## ScZn2Ge in P4/mmm, no. 123, neutral hydrogen interstitial (H(i)), 32 atoms per supercell, pure elements as reference
PET-OMat-S (machine-learned potential) results
formation energy: 0.35 eV

## Sr2Pt3NiAl4 in P-4m2, no. 115, neutral vacancy on the aluminum sublattice (VAl) (site 1 of 3), 30 atoms per supercell, pure elements as reference
DFT (r2SCAN) results
formation energy: 2.08 eV